When v_Ni–Wᵢ in Ni₂Al₃ (space group P3̄m1) (in a hole beside the vacant site) is calculated with RPBE (remark: not checked against measurements), the ΔE_f relative to substitutional W on the Ni sublattice is -0.46 eV, the formation energy relative to the most stable W site in the extreme Ni-rich limit, where a native defect has zero formation energy is 1.19 eV, the formation energy relative to the most stable W site in the extreme Al-rich limit, where a native defect has zero formation energy is 0.29 eV and the formation energy relative to the most stable W site, at the midpoint of the chemical potential range is 0.74 eV.